compound; space group; system; method; remark; result
CaRu2P2; I4/mmm, no. 139; -; r²SCAN; -; density of states within about 0.2 eV of the Fermi energy 0.256 states/eV per atom
La4PAsSb2; P2/m, no. 10; -; rev-vdW-DF2; -; density of states within about 0.2 eV of the Fermi energy 0.139 states/eV per atom
VNi2; Immm, no. 71; at the lattice parameters of MoNi2; WC; -; "density of states within about 0.2 eV of the Fermi energy 0.975 states/eV per atom; ⟨vF⟩ 3.143 10⁵ m/s"
BaCaZn2Ga2; P-3m1; -; optB88-vdW; -; density of states within about 0.2 eV of the Fermi energy 0.448 states/eV per atom
Ti2W; P-3m1, no. 164; -; HSE06; -; "density of states within about 0.2 eV of the Fermi energy 1.111 states/eV per atom; ⟨vF⟩ 3.242 10⁵ m/s"
AgCu2I4; I-4, no. 82; -; HSE06; -; density of states within about 0.2 eV of the Fermi energy 0.664 states/eV per atom
SrPdAl3; I4mm, no. 107; -; GGA-PBEsol; -; "density of states within about 0.2 eV of the Fermi energy 0.461 states/eV per atom; Voigt–Reuss–Hill shear modulus 37.20 GPa; Young's modulus E in the Hill approximation 95.62 GPa; elastic tensor component C11 125.7 GPa; elastic tensor component C12 29.29 GPa; elastic tensor component C13 60.49 GPa"
HfZrGe2As2; P4mm; -; r²SCAN; doubtful; density of states within about 0.2 eV of the Fermi energy 0.336 states/eV per atom
ZrTiSe4; P2/m, no. 10; -; rVV10; -; density of states within about 0.2 eV of the Fermi energy 0.213 states/eV per atom
TiRu2RhAl2; Cmmm, no. 65; +1.2% [010] uniaxial strain; GGA-PBEsol; -; "density of states within about 0.2 eV of the Fermi energy 0.413 states/eV per atom; strain energy Es 1.721 meV/atom; uniaxial stress (tension positive) 3.407 GPa"
La3CuGe3; Imm2; -1% biaxial strain in the (001) plane; HISS; -; "density of states within about 0.2 eV of the Fermi energy 0.681 states/eV per atom; strain energy Es 2.157 meV/atom; mean in-plane stress (negative in compression) -1.446 GPa"
LaAl2Sb; P4/mmm, no. 123; -; HSE06; -; "density of states within about 0.2 eV of the Fermi energy 0.344 states/eV per atom; Voigt–Reuss–Hill shear modulus 39.73 GPa; Young's modulus E in the Hill approximation 98.35 GPa; elastic tensor component C11 102.9 GPa; elastic tensor component C12 47.84 GPa; elastic tensor component C13 40.85 GPa"
Zr2TiNbGe2; P-4m2; -; HSE06; -; density of states within about 0.2 eV of the Fermi energy 0.414 states/eV per atom
rutile TaO2; -; -; GGA-PBEsol; -; density of states within about 0.2 eV of the Fermi energy 0.407 states/eV per atom
VMoSb4; Cm; -; LDA; -; density of states within about 0.2 eV of the Fermi energy 0.582 states/eV per atom
ZrWN; Imma; on the lattice of TiWN; GGA-PBEsol; -; "density of states within about 0.2 eV of the Fermi energy 0.373 states/eV per atom; polarization-averaged intraband plasma energy 4.824 eV; direction-averaged ρλ 12.10 10⁻¹⁶ Ω m²"
V5Mo2; I4/mmm, no. 139; at the lattice parameters of Ta5Mo2; r²SCAN; -; density of states within about 0.2 eV of the Fermi energy 1.649 states/eV per atom
Mg5Y3; I4/mmm, no. 139; -; vdW-DF2; -; density of states within about 0.2 eV of the Fermi energy 0.829 states/eV per atom
cubic Ni4N; -; -2.4% equibiaxial strain in (001); HSE06; doubtful: the cells may be in different spin or electronic states, so their differences needn't come from the stated change; "density of states within about 0.2 eV of the Fermi energy 0.267 states/eV per atom; spin polarization around the Fermi energy -20.53 %; largest local magnetic moment (spin contribution) 1.033 Bohr magnetons; strain energy Es -85.18 meV/atom; mean in-plane stress (negative in compression) -14.18 GPa"
Pd2Tl3; P-3m1, no. 164; -0.8% equibiaxial strain in (10-10); GGA-PBEsol; -; "density of states within about 0.2 eV of the Fermi energy 0.281 states/eV per atom; strain energy Es 1.037 meV/atom; mean in-plane stress (negative in compression) -0.989 GPa"
NiSi2; Fm-3m; +6.75% shear strain between [110] and [001]; mBEEF; -; "density of states within about 0.2 eV of the Fermi energy 0.296 states/eV per atom; ⟨vF⟩ 6.283 10⁵ m/s; strain energy Es 10.92 meV/atom; σ_shear 3.917 GPa"
HfTi2Te6; P-31m, no. 162; -3% equibiaxial strain in (0001); MS-B86bl; -; density of states within about 0.2 eV of the Fermi energy 0.434 states/eV per atom
ScNi4Cu; F-43m, no. 216; pressurized to 6 GPa; WC; -; density of states within about 0.2 eV of the Fermi energy 1.013 states/eV per atom
TaTiSi2P2; P4mm; -; vdW-DF-cx; -; density of states within about 0.2 eV of the Fermi energy 0.240 states/eV per atom